## CaAl2Si2 (P-3m1), (11-20) surface, 4.1 Å film
PET-OMAD-S (machine-learned potential) results
surface energy: 1.0 J/m^2

## YPtSb(110) surface (F-43m, No. 216), 6.9 Å film
LAK results
remark: doubtful: it includes the strain energy of another functional's geometry
surface energy: 1.1 J/m^2

## delta-WN (P-6m2), (11-20) surface, 7.1 Å film
DFT-PBE results
remark: doubtful: it includes the strain energy of another functional's geometry
surface energy: 2.1 J/m^2

## HfMoN$_{2}$(11-20) surface (P-6m2, No. 187), 3.6 Å film
MACE-MPA-0 (machine-learned potential) results
surface energy: 1.4 J/m^2